HSE06 with spin–orbit coupling run on GaAs0.4375Sb0.5625/In0.75Al0.25As on InP(001) finished: ΔEc (In0.75Al0.25As relative to GaAs0.4375Sb0.5625) = -0.323 eV, ΔEv (GaAs0.4375Sb0.5625 relative to In0.75Al0.25As) = 0.509 eV, computed Eg(GaAs0.4375Sb0.5625) = 0.693 eV, computed Eg(In0.75Al0.25As) = 0.878 eV
HSE06 with spin–orbit coupling run on GaAs0.25Sb0.75/aluminum arsenide heterojunction, (110) orientation, at the in-plane lattice constant of In0.277Al0.723As finished: ΔEc (AlAs relative to GaAs0.25Sb0.75) = 0.0673 eV, ΔEv (GaAs0.25Sb0.75 relative to AlAs) = 1.36 eV, computed Eg(GaAs0.25Sb0.75) = 0.469 eV, computed Eg(AlAs) = 1.90 eV
r2SCAN+rVV10 run on bismuth niobate (100) (Pnna)/tin niobate (100) (C2/c) junction, fit 2 finished: W_sep = 0.556 J m-2, shortest nearest-neighbor distance across the interface = 2.19 Å, interface dipole = -0.146 eV
HSE06 with spin–orbit coupling run on In0.375Ga0.625As/In0.1875Ga0.8125As0.25P0.75 heterojunction, (001) orientation, at the in-plane lattice constant of In0.125Al0.875As finished: ΔEc (In0.1875Ga0.8125As0.25P0.75 relative to In0.375Ga0.625As) = 0.554 eV, ΔEv (In0.375Ga0.625As relative to In0.1875Ga0.8125As0.25P0.75) = 0.287 eV, computed Eg(In0.375Ga0.625As) = 0.788 eV, computed Eg(In0.1875Ga0.8125As0.25P0.75) = 1.63 eV
r2SCAN+rVV10 with HSE06 band edges run on sodium bromide (100) (Fm-3m) on rubidium germanium iodide (100) (Pm-3m) finished: ΔEv (NaBr relative to RbGeI3) = -2.36 eV, ΔEc (NaBr relative to RbGeI3) = 2.62 eV
r2SCAN+rVV10 with HSE06 band edges run on monolayer Sb2Te3 on Rh(111) (remark: this method failed a lab check: a barrier's change between two contacts, against spectra) finished: n-type Schottky barrier height = -0.144 eV, p-type Schottky barrier height = 0.878 eV
r2SCAN+rVV10 run on I41/amd WB(001) on Fm-3m ZrN(100) finished: W_sep = 3.77 J m-2, shortest nearest-neighbor distance across the interface = 2.23 Å, work function difference (WB minus ZrN) = 2.46 eV
r2SCAN+rVV10 with HSE06 band edges run on hafnium diselenide (0001) (P-3m1) on zinc sulfide (10-10) (P63mc), fit 3 finished: ΔEv (HfSe2 relative to ZnS) = 0.457 eV, ΔEc (HfSe2 relative to ZnS) = -1.99 eV